Calculated properties

compound & space group & functional & ΔE_f [eV/atom] \\
\hline
Mn₇Co & R-3m, rhombohedral & PBEsol & 0.08 \\